Computed values

orthorhombic PbSnCdTe₃ [No. 44] by HSE06 hybrid DFT -> density of states within about 0.2 eV of the Fermi level 0.056 states/eV per atom
Sc3IrZn2 [P4/mmm] by GGA-PBEsol (remark: doubtful) -> density of states within about 0.2 eV of the Fermi level 0.711 states/eV per atom
cubic TiV₄Nb [No. 216] by HSE06 hybrid DFT -> density of states within about 0.2 eV of the Fermi level 1.587 states/eV per atom
rhombohedral AlB₄Sb₃As₂ [No. 160], +0.75% uniaxial strain along [11-20] by GGA-PBEsol (remark: doubtful: the cells may differ in a second way, such as a distortion that only some of them made, so their differences needn't come from the stated change) -> density of states within about 0.2 eV of the Fermi level 0.249 states/eV per atom, energy relative to the unstrained cell -0.087 meV/atom, uniaxial stress, positive in tension 0.907 GPa
CaCuZn2Se4 [I-42m] by r2SCAN meta-GGA (remark: doubtful: the average over energy may be far from the value at the Fermi level itself, and can even change the other way) -> density of states within about 0.2 eV of the Fermi level 0.967 states/eV per atom
cubic K₂ZrTaO₆ [No. 225], +1.5% biaxial strain in the (001) plane by HSE06 hybrid DFT -> density of states within about 0.2 eV of the Fermi level 0.457 states/eV per atom, energy relative to the unstrained cell 7.560 meV/atom, mean in-plane stress, positive in tension 5.684 GPa
trigonal Hg₂ZnSb₂ [No. 156], +1% biaxial strain in the (0001) plane by r2SCAN meta-GGA -> density of states within about 0.2 eV of the Fermi level 0.391 states/eV per atom, energy relative to the unstrained cell 1.241 meV/atom, mean in-plane stress, positive in tension 0.802 GPa
trigonal AlB₂NSb₂ [No. 156] by r²SCAN+SOC -> density of states within about 0.2 eV of the Fermi level 0.050 states/eV per atom
Hf2CrZn [P4/mmm] by SCAN -> density of states within about 0.2 eV of the Fermi level 0.968 states/eV per atom, mean Fermi velocity 3.162 10⁵ m/s
monoclinic Ta₂Nb₂CN₃ [No. 8], -3% uniaxial strain along [100] by DFT-LDA -> density of states within about 0.2 eV of the Fermi level 0.321 states/eV per atom
Ni3Sn4 [C2/m] by HISS -> density of states within about 0.2 eV of the Fermi level 0.287 states/eV per atom
rhombohedral VCr₄Mo₂ [No. 166] by LAK -> density of states within about 0.2 eV of the Fermi level 0.504 states/eV per atom
MgAu2Ga [P63/mmc], +1% biaxial strain in the (11-20) plane by GGA-PBEsol -> density of states within about 0.2 eV of the Fermi level 0.219 states/eV per atom, energy relative to the unstrained cell 1.399 meV/atom, mean in-plane stress, positive in tension 1.377 GPa
tetragonal NbMo₇ [No. 123], at 10 GPa by r2SCAN meta-GGA -> density of states within about 0.2 eV of the Fermi level 0.498 states/eV per atom
monoclinic Cu₂HgPbSe₂Te₂ [No. 5] by r2SCAN meta-GGA -> density of states within about 0.2 eV of the Fermi level 0.243 states/eV per atom
monoclinic Ir₂Pt₂Cu₃ [No. 12] by HSE06 hybrid DFT -> density of states within about 0.2 eV of the Fermi level 0.569 states/eV per atom
tetragonal Y₄AuZn [No. 123] by AM05 -> density of states within about 0.2 eV of the Fermi level 1.407 states/eV per atom
tetragonal CaCoGe [No. 129], at 6 GPa by HISS -> density of states within about 0.2 eV of the Fermi level 0.311 states/eV per atom, shear modulus (Hill average) 62.96 GPa, Young's modulus (Hill average) 156.3 GPa, elastic constant C11 226.1 GPa, elastic constant C12 44.22 GPa, elastic constant C13 60.95 GPa
hexagonal W₂N₃ [No. 194], at 1.5 GPa by vdW-DF3-opt1 -> density of states within about 0.2 eV of the Fermi level 0.399 states/eV per atom
orthorhombic SrAuSi₂ [No. 63] by MS1 -> density of states within about 0.2 eV of the Fermi level 0.331 states/eV per atom
hexagonal PuIr₃B₂ [No. 191], +2.4% biaxial strain in the (0001) plane by HSE12s -> density of states within about 0.2 eV of the Fermi level 0.283 states/eV per atom, spin polarisation near the Fermi level 37.52 %, largest spin moment on one atom 5.079 μB, energy relative to the unstrained cell 25.71 meV/atom, mean in-plane stress, positive in tension 12.25 GPa
tetragonal V₅Cr₃ [No. 123], +1% uniaxial strain along [110] by DFT-LDA -> density of states within about 0.2 eV of the Fermi level 1.147 states/eV per atom
Mo2Re2FeCoGa2 [P-4m2] by vdW-DF-cx -> density of states within about 0.2 eV of the Fermi level 0.655 states/eV per atom, spin polarisation near the Fermi level 19.83 %, largest spin moment on one atom 0.610 μB
rhombohedral LaCuAl₄Ge₂ [No. 166] by GGA-PBEsol -> density of states within about 0.2 eV of the Fermi level 0.199 states/eV per atom, shear modulus (Hill average) 54.02 GPa, Young's modulus (Hill average) 133.9 GPa, elastic constant C11 163.1 GPa, elastic constant C12 47.69 GPa, elastic constant C13 48.17 GPa
cubic ordered NiSi₀.₅Ge₀.₅ [No. 225], at 8 GPa by SCAN -> density of states within about 0.2 eV of the Fermi level 0.306 states/eV per atom, mean Fermi velocity 6.914 10⁵ m/s
tetragonal Zr₂MnAg [No. 123], at 7.5 GPa by r2SCAN meta-GGA -> density of states within about 0.2 eV of the Fermi level 0.795 states/eV per atom, mean Fermi velocity 3.832 10⁵ m/s
hexagonal FeHg₂Al₃Ga₃ [No. 189] by MS-B86bl -> density of states within about 0.2 eV of the Fermi level 0.521 states/eV per atom, spin polarisation near the Fermi level -29.67 %, largest spin moment on one atom 1.110 μB
cubic TiNi₂Sb [No. 225], on the lattice of ZrNi2Sb by GGA-PBEsol -> density of states within about 0.2 eV of the Fermi level 0.599 states/eV per atom, mean Fermi velocity 3.728 10⁵ m/s, largest spin moment on one atom 0.000 μB
tetragonal Na₃WO₄ [No. 121] by LDA+U -> density of states within about 0.2 eV of the Fermi level 0.415 states/eV per atom
trigonal VNb₃C₂N₂ [No. 156] by r²SCAN+rVV10 -> density of states within about 0.2 eV of the Fermi level 0.589 states/eV per atom
ZrPd2Cu [I4/mmm], -4.5% biaxial strain in the (110) plane, other dimensions held by r2SCAN meta-GGA -> density of states within about 0.2 eV of the Fermi level 0.355 states/eV per atom, mean Fermi velocity 5.581 10⁵ m/s, energy relative to the unstrained cell 93.10 meV/atom, mean in-plane stress, positive in tension -23.72 GPa
TiGaBr6 [R-3] by r2SCAN meta-GGA -> density of states within about 0.2 eV of the Fermi level 0.299 states/eV per atom, shear modulus (Hill average) 21.12 GPa, Young's modulus (Hill average) 50.16 GPa, elastic constant C11 47.88 GPa, elastic constant C12 7.59 GPa, elastic constant C13 17.65 GPa